Crystal & Space group & System & Theory & Remark & Reciprocal of the direction-averaged inverse hole effective mass [m_0] \\
\hline
Ga$_2$PAs & P$\bar{4}$m2 & - & r2SCAN meta-GGA & - & 0.178 \\
Sr$_2$HfTiO$_6$ (strontium hafnium titanium oxide) & P4/mmm & under 6 GPa & r2SCAN meta-GGA & doubtful & 1.221 \\
perovskite KZnF$_3$ & Pm$\bar{3}$m & -1.5% axial strain in the [001] direction & rSCAN & doubtful & 1.134 \\
BaPbHf2O6 & Pmm2 & - & DFT (PBE) & doubtful & 1.644 \\
Hf-Ir-Ag-Sn compound Hf$_2$IrAgSn$_2$ & R3m & -1.6% axial strain in the [1$\bar{1}$00] direction & DFT (PBE) & - & 0.532 \\
TaSbO$_5$ & P2/m & (001) in-plane biaxial strain of +2.4%, no out-of-plane cell relaxation & DFT (PBEsol) & doubtful: the gap is so narrow that the bands may be inverted & 1.704 \\
rutile GeO$_2$ & P4$_2$/mnm & - & DFT (PBE) & - & 1.349 \\
GaIn3O6 & Cm & +0.8% biaxial strain in the (001) plane & DFT-LDA & doubtful & 1.468 \\